First-principles data

| Crystal | Space group | Theory | Result |
|---|---|---|---|
| cubic P$_4$PdS$_3$ | I$\bar{4}$3m | r2SCAN+rVV10 | min. optical phonon freq. 40 cm⁻¹; highest zone-centre phonon wavenumber with the longitudinal-optical (LO) correction 529 cm⁻¹ |
| orthorhombic V$_2$O$_5$ (divanadium pentoxide) | Pnma | r2SCAN+rVV10 | min. optical phonon freq. 58 cm⁻¹; highest zone-centre phonon wavenumber with the longitudinal-optical (LO) correction 1111 cm⁻¹ |
| triclinic NbO$_5$Ta | P$\bar{1}$ | r2SCAN+D4 | min. optical phonon freq. 92 cm⁻¹; highest zone-centre phonon wavenumber with the longitudinal-optical (LO) correction 981 cm⁻¹; total bandwidth of hyperbolic dispersion 756 cm⁻¹; lowest polar transverse optical phonon frequency ω$_{TO}$ 176 cm⁻¹ |
| tetragonal BaCsI$_3$ | P4/nmm | r2SCAN+rVV10 | min. optical phonon freq. 25 cm⁻¹; phonon ω$_{max}$ 112 cm⁻¹ |
| tetragonal Cu$_2$I$_4$SZr | I4/m | r2SCAN+rVV10 | min. optical phonon freq. -65 cm⁻¹; highest zone-centre phonon wavenumber with the longitudinal-optical (LO) correction 358 cm⁻¹ |
| rhombohedral PbS$_2$Sr | R$\bar{3}$m | DFT-r2SCAN | min. optical phonon freq. 51 cm⁻¹; lowest polar transverse optical phonon frequency ω$_{TO}$ 51 cm⁻¹; wavenumber span over which the real part of the dielectric function ε$_1$ is negative, within 30 to 330 cm⁻¹ 105 cm⁻¹ |
| AlScSe3 | Pm, #6 | r2SCAN+rVV10 | min. optical phonon freq. 43 cm⁻¹; highest zone-centre phonon wavenumber with the longitudinal-optical (LO) correction 433 cm⁻¹; total bandwidth of hyperbolic dispersion 156 cm⁻¹; lowest polar transverse optical phonon frequency ω$_{TO}$ 184 cm⁻¹ |
| orthorhombic ClIO$_4$Ta$_2$ | Amm2 | r2SCAN+rVV10 | min. optical phonon freq. 49 cm⁻¹; highest zone-centre phonon wavenumber with the longitudinal-optical (LO) correction 851 cm⁻¹; total bandwidth of hyperbolic dispersion 541 cm⁻¹ |
| rhombohedral HgNa$_4$P$_2$ | R$\bar{3}$m | r2SCAN+rVV10 | min. optical phonon freq. 52 cm⁻¹; highest zone-centre phonon wavenumber with the longitudinal-optical (LO) correction 377 cm⁻¹; frequency of Na vibrating in phase with its periodic images 157 cm⁻¹ |
| trigonal LiInTe$_2$ (lithium indium ditelluride) | P3m1 | r2SCAN+rVV10 | min. optical phonon freq. 44 cm⁻¹; highest zone-centre phonon wavenumber with the longitudinal-optical (LO) correction 369 cm⁻¹ |
| monoclinic NbO$_2$ (niobium(IV) oxide) | P2$_1$/c | r2SCAN+rVV10 | min. optical phonon freq. 119 cm⁻¹; highest zone-centre phonon wavenumber with the longitudinal-optical (LO) correction 773 cm⁻¹ |
| hexagonal AgBaBr$_6$La | P$\bar{6}$ | r2SCAN+rVV10 | min. optical phonon freq. 16 cm⁻¹; highest zone-centre phonon wavenumber with the longitudinal-optical (LO) correction 172 cm⁻¹; frequency of Ag vibrating in phase with its periodic images 74 cm⁻¹ |
| monoclinic Bi$_2$C$_4$O$_6$ | C2/m | r2SCAN+rVV10 | min. optical phonon freq. 47 cm⁻¹; highest zone-centre phonon wavenumber with the longitudinal-optical (LO) correction 1813 cm⁻¹; total bandwidth of hyperbolic dispersion 485 cm⁻¹; lowest polar transverse optical phonon frequency ω$_{TO}$ 67 cm⁻¹ |
| orthorhombic I$_4$PbSr | Pmc2$_1$ | r2SCAN+rVV10 | min. optical phonon freq. 17 cm⁻¹; phonon ω$_{max}$ 141 cm⁻¹ |
| monoclinic HV$_3$ | C2/m | DFT-r2SCAN | min. optical phonon freq. 157 cm⁻¹; frequency of the highest optical mode at q = 0 neglecting LO–TO splitting 1705 cm⁻¹; frequency of H vibrating in phase with its periodic images 1469 cm⁻¹ |
| cubic TlInSe$_2$ (thallium indium selenide) | Fd$\bar{3}$m | r2SCAN+rVV10 | min. optical phonon freq. 37 cm⁻¹; highest zone-centre phonon wavenumber with the longitudinal-optical (LO) correction 179 cm⁻¹ |
| orthorhombic NNaSeZr | Pmmn | r2SCAN+rVV10 | min. optical phonon freq. 80 cm⁻¹; highest zone-centre phonon wavenumber with the longitudinal-optical (LO) correction 632 cm⁻¹; total bandwidth of hyperbolic dispersion 353 cm⁻¹ |
| monoclinic AuGeSb$_2$Se$_5$ | P2/m | r2SCAN+rVV10 | min. optical phonon freq. -28 cm⁻¹; highest zone-centre phonon wavenumber with the longitudinal-optical (LO) correction 241 cm⁻¹ |
| LiSO3F | C2/m | r2SCAN+rVV10 | min. optical phonon freq. 21 cm⁻¹; highest zone-centre phonon wavenumber with the longitudinal-optical (LO) correction 1413 cm⁻¹; frequency of Li vibrating in phase with its periodic images 409 cm⁻¹ |
| monoclinic Cl$_6$Li$_3$Tl | C2 | r2SCAN+rVV10 | min. optical phonon freq. 73 cm⁻¹; highest zone-centre phonon wavenumber with the longitudinal-optical (LO) correction 358 cm⁻¹; total bandwidth of hyperbolic dispersion 155 cm⁻¹; lowest polar transverse optical phonon frequency ω$_{TO}$ 80 cm⁻¹ |
| monoclinic Mo$_2$Nb$_2$O$_{11}$ | C2 | r2SCAN+rVV10 | min. optical phonon freq. 50 cm⁻¹; highest zone-centre phonon wavenumber with the longitudinal-optical (LO) correction 1000 cm⁻¹ |
| rhombohedral Hg$_2$S$_8$Sn$_3$ | R$\bar{3}$m | r2SCAN+rVV10 | min. optical phonon freq. 42 cm⁻¹; highest zone-centre phonon wavenumber with the longitudinal-optical (LO) correction 364 cm⁻¹ |
| orthorhombic Be$_2$F$_5$Li | C222$_1$ | r2SCAN+rVV10 | min. optical phonon freq. 56 cm⁻¹; highest zone-centre phonon wavenumber with the longitudinal-optical (LO) correction 963 cm⁻¹; total bandwidth of hyperbolic dispersion 185 cm⁻¹; lowest polar transverse optical phonon frequency ω$_{TO}$ 107 cm⁻¹ |
| orthorhombic HfS$_2$ (hafnium(IV) sulfide) | Pnma | r2SCAN+rVV10 | min. optical phonon freq. 49 cm⁻¹; highest zone-centre phonon wavenumber with the longitudinal-optical (LO) correction 374 cm⁻¹ |